Formula, Symmetry, System, Theory, Remark, Result
tetragonal Ta3WMo2, #123, "(110) surface, 9.0 Å film", r2SCAN, -, DOS near EF (about ±0.2 eV) 0.807 states/eV per atom
Ca3Pd2Sn3, C2/m, -, PBEsol, -, DOS near EF (about ±0.2 eV) 0.432 states/eV per atom; VRH shear modulus G 26.77 GPa; Young's modulus (Voigt–Reuss–Hill average) 68.43 GPa; Poisson's ratio (Hill) 0.278; polycrystalline P-wave velocity 3.840 km s⁻¹; transverse sound velocity vt of the polycrystalline aggregate 2.130 km s⁻¹
trigonal Fe2Co3Pd3, #156, "(11-20) surface, 4.0 Å film", r2SCAN, -, DOS near EF (about ±0.2 eV) 0.707 states/eV per atom; spin polarization ratio near the Fermi energy -57.28 %; maximum atom-resolved spin moment 3.267 μ_B
cubic ScAu, #221, "(110) surface, 14.2 Å film", r2SCAN, -, DOS near EF (about ±0.2 eV) 0.788 states/eV per atom
La2CoAg, P21/m, -, HSE06, -, DOS near EF (about ±0.2 eV) 0.548 states/eV per atom
monoclinic ScPdIn2, #12, "(110) surface, 4.5 Å film", PBEsol, doubtful, DOS near EF (about ±0.2 eV) 0.726 states/eV per atom
monoclinic Nb7S12, #12, "free-standing 2D crystal, 2 layers", LDA, -, DOS near EF (about ±0.2 eV) 0.561 states/eV per atom
tetragonal LaCoSi3, #107, -, PBEsol, -, DOS near EF (about ±0.2 eV) 0.382 states/eV per atom